Computed values

compound & symmetry & system & method & remark & result \\
\hline
F-passivated Si(111) (one F per top-layer Si) & - & recoil ejection of F from the surface, outward normal impulse on an outermost fluorine atom bound to 1 surface silicon atom, 1.15 nm² simulation cell at 0 K & PBEsol on r2SCAN geometries & the same calculation in r2SCAN missed its lab check on differences between elements' cohesive energies & energy to remove a neutral F atom to infinity without relaxation 6.10 eV \\
baddeleyite (zirconia) & - & Te$_{\mathrm{O}}$, O site in a shell of 3 Zr, mean radius 2.09 Å, charge states +1 and 0 with net moments of 1 μB and 0 μB respectively & HISS & it has rearranged away from the named sites; one charge is never the lowest (negative U); such values missed their lab check & emission bandwidth at 0 K for electron capture by a center of charge +1 0.52 eV \\
gas-phase dissociative electron attachment e⁻ + SiMe2(NC4H8) → SiMe(NC4H8)⁻ + CH3 & - & ligand: pyrrolidino & ωB97M-V//ωB97X-D3(BJ) & not checked against measurements & thermodynamic threshold energy at 0 K 2.17 eV \\
the reaction C2* → 2 C* on Ni/Si-terminated NiSi(111) & - & - & harmonic transition-state theory on rev-vdW-DF2 & this method missed its lab check on barriers; the surface itself rearranges & log10 of the backward rate constant in site⁻¹ s⁻¹ at 300 °C and unit coverages -0.7 \\
N on O's site in a stack of amorphous ZrO2 between TiN(001) electrodes with 5.2 more O per nm² & - & 2.0 Å from the electrode's outer plane at interface 1, at a site bonded to 1 Ti + 2 Zr, 8.6×10¹³ per cm² & DFT-PBEsol & one site in one model & Bader electron transfer from the defect to the electrode -0.19; q$_{B}$(N), the net Bader charge -1.38 e \\
bare Ir(111) & - & reaction BuSH → SBu* + H* (by S-H scission; BuSH = butanethiol), 1.02 nm² cell & RPBE//r2SCAN+rVV10 & r2SCAN+rVV10 missed its lab check on barriers & activation energy E$_{a}$ referenced to the adsorbed state 0.35 eV; apparent activation energy relative to the separated reactants 0.02 eV \\
pseudomorphic Pd on Ta(110) & - & - & RPBE & the same calculation in r2SCAN+rVV10 missed its lab check on wetting; this method wrongly makes the bulk metal magnetic & differential formation energy per atom of monolayer 1, unstrained bulk metal reference (wetting if negative) -1.20 eV; differential formation energy per atom of monolayer 2 (reference: unstrained bulk metal) 0.26 eV; differential formation energy per atom of monolayer 3 (reference: unstrained bulk metal) 0.13 eV; change in surface free energy from the first ML at 0 K, with the metal chemical potential set to the bulk metal -2.43 J/m2 \\
gas-phase electron-impact reaction e + V(SiH$_{3}$)$_{3}$ → V(SiH$_{3}$)$_{2}$⁺ + SiH$_{3}$ + 2e with rearrangement of the cation & - & - & B2GP-PLYP-D3(BJ)//ωB97X-D3(BJ) & not checked against measurements; spin-contaminated & thermodynamic threshold energy at 0 K 7.30 eV \\
(10-10) surface of fluorinated wurtzite-type ZnO, 11.9 F atoms/nm² & - & ligand transfer F* + SOCl2 → Cl* + SOFCl, which hands Cl to a top Zn atom (originally bonded to 4 F and 1 O), in-plane supercell area: 1.34 nm2 & HSE06-D3(BJ)//r2SCAN+rVV10 & not checked against measurements; the product has a lower form; the surface is metastable, as it has a lower form & ΔE$_{r}$ from isolated reactants to desorbed products 0.35 eV; ΔE$_{des}$ of the gaseous product 0.57 eV \\
reaction Al(CH3CH(CH2)CH3)(Cp)* → Al(Cp)* + CH3CH(CH2)CH3* on Al-terminated θ-CuAl2(001) & - & - & harmonic transition-state theory on optB88-vdW//rev-vdW-DF2 & the same calculation in rev-vdW-DF2 missed its lab check on barriers; a bond is so stretched that an adsorbate may be little more than its pieces; the path may not begin at the reactant's pose & log10 of the rate constant of the forward reaction in s⁻¹ at 200 °C 9.5; log10 of the rate constant of the forward reaction in s⁻¹ at 300 °C 10.3; log10 of the rate constant of the forward reaction in s⁻¹ at 400 °C 10.8 \\
V_O near the a-HfO$_{2}$/a-InGaZn$_{4}$O$_{7}$ interface & - & interface 2, depth 6.6 Å into a-InGaZn$_{4}$O$_{7}$, CN(Ga) = 1, CN(In) = 1, CN(Zn) = 2 & DFT-r2SCAN & one site in one model; a lower structure may be missing; the same calculation in HSE06 missed its lab check & U_eff (q = +1) -1.11 eV \\
sinoite (disilicon dinitride oxide) & - & Bi$_{\mathrm{Si}}$ & DFT-HSE06 & spin-orbit coupling matters here, and is left out; the host's gap may be too narrow; this method missed its lab check & (−3/−4) transition level above the valence band 5.75 eV; (−3/−4) transition level below the conduction band 0.84 eV \\
S substituting for Si at the (103)[010] symmetric tilt grain boundary in C11b MoSi2 & - & one solute atom per 0.99 nm² & DFT-PBEsol & not checked against measurements & segregation energy at the most stable site, relative to a substitutional site in bulk MoSi$_{2}$ (negative = favorable segregation) -0.35 eV \\
low-density amorphous InGaZnO$_{4}$ (5.24 g/cm³) & - & O atom (bonded to 1 Ga and 2 Zn; 3.67 Å from the defect) at interstitial H (charge -1; as H on metal; nearest metals In at 1.7 Å, Ga at 2.7 Å, Zn at 3.0 Å, Zn at 3.3 Å and Ga at 3.5 Å) & DFT-r2SCAN & such values missed their lab check; a learned potential made the glass; usually not the lowest form at this charge & ¹⁷O quadrupole coupling constant (C_Q) -4.36 MHz; asymmetry parameter η of the electric field gradient tensor 0.88 \\
amorphous Al$_{2}$O$_{3}$ with 7.2 OH/nm² & - & reaction Mo(MeCp)(CO)2(NO) → Mo(MeCp)(CO)(NO)* + CO (Mo(MeCp)(CO)2(NO) = dicarbonyl(methylcyclopentadienyl)(nitrosyl)molybdenum) at a full inhibitor layer of bis(dimethylamino)dimethylsilane (bound by SiMe2(NMe2)2 + H* → SiC4H12N* + C2H7N; 1.8 per nm²), less one molecule per cell,, at a gas pressure of 10 Pa, in a 1.11 nm² simulation cell & transition-state theory on optB88-vdW//r2SCAN+rVV10 & not checked against measurements; an unconfirmed saddle; one patch of a glass that a learned potential made; the slab has a lower form; with estimated vibrations & Arrhenius activation energy for reaction from the adsorbed state (250 °C) 1.35 eV; common logarithm of the forward reaction rate coefficient (per second, from the adsorbed state) at 250 °C 0.1; log10 of the rate constant of the reverse reaction in s⁻¹ at 250 °C 5.8; log10 of the reactive sticking coefficient at 250 °C -7.9 \\
organosilicate glass (SiCOH) with CH3/Si = 2/3 (Si$_{27}$C$_{18}$O$_{45}$H$_{54}$ model) & - & one Cl2 molecule & rev-vdW-DF2 on r2SCAN+rVV10 geometries & not checked against measurements; the glass is a bond-switching model; for the intact gas, which may also react with the glass & dissolution energy at the most favourable site (referenced to the free gas, negative for binding, 5-cell median) -0.41 eV \\
gaseous SiEtCl3 & - & name: trichloro(ethyl)silane & PBE0-D3(BJ)//ωB97X-D3(BJ) & not checked against measurements & vertical ionization energy 10.78 eV; adiabatic ionization energy (AIE) 9.95 eV; vertical detachment energy of the anion 2.53 eV \\
third transition state in the aqueous cleavage of the Si-Si bond of Si(SiH3)F2-SiH3 (a cluster model of silicon) by water & - & 3 further explicit waters, in pure water, associative path; at this point: 3 H transfers & ωB97M-V/SMD//B3LYP-D4 & - & net atomic charge of the silicon centre from intrinsic atomic orbitals 1.62 e; IAO partial charge of the leaving silicon atom -0.13 e \\
hexagonal GaN (gallium nitride) & P6$_{3}$mc & hexagonal wurtzite, one-dimensional strain perpendicular to (0001), lateral cell dimensions kept constant & DFT-r2SCAN & - & ΔV/V$_{0}$ at 15% tensile strain 15.0 % \\
β-Si3N4 & P63/m & interstitial Ta, charge 0, spin 1/2, about S6 symmetry, nucleus: N with 3 Si at 1.75 to 1.76 Å and 1 Ta at 2.44 Å, 2.44 Å from the atom with the most spin, mean of 6 alike & DFT-HSE06 & - & isotropic hyperfine parameter A$_{iso}$ of ¹⁴N -1.06 MHz; ¹⁴N anisotropic hyperfine constant b (A∥ = a + 2b) 0.19 MHz; ¹⁴N NQCC -1.34 MHz; η$_{Q}$ 0.34; Voronoi atomic spin population ρ 0.011 electrons; p-orbital spin population in the atom's PAW sphere -0.001 electrons \\
H$_{3}$NSO$_{3}$ in aqueous solution & - & singlet, protonated at amide N; ligand, in any protonation state: sulfamate & B3LYP-D4/C-PCM with 12 explicit outer waters & - & average number of HBs donated to the outer solvating waters 3; average hydrogen-bond number ⟨N$_{HB}$⟩ (donor: outer waters, acceptor: solute) 4 \\
m-HfO$_{2}$(-111)-supported Pt_2 cluster (bare support) & - & lowest-energy isomer identified, without surface reaction & DFT-PBEsol & the same calculation in r2SCAN+rVV10 missed its lab check; a lower structure may have been missed; the program warned about an electronic state & per-atom atomization energy of the supported cluster, to free atoms and the bare surface 3.98 eV \\
anatase TiO2 & I41/amd & Fe on Ti's site, charge -2, spin 2, about D2d symmetry, nucleus: Fe with 6 O at 2.04 to 2.11 Å, part of the defect and with the most spin & PBEsol on HSE06 geometries & - & Voronoi atomic spin population ρ 3.772 electrons \\
P21/c-phase HfO$_{2}$ with 6.25% of cation sites Al, 3.12% of cation sites Ce and 1.56% of O sites vacant to compensate charge & - & fully relaxed, single Hf$_{29}$Al$_{2}$CeO$_{63}$ SQS & r2SCAN+rVV10 & not checked against measurements & min(a$_{pc}$, b$_{pc}$, c$_{pc}$) 5.094 angstrom; intermediate pseudocubic lattice parameter 5.158 angstrom; maximum pseudocubic lattice parameter 5.253 angstrom \\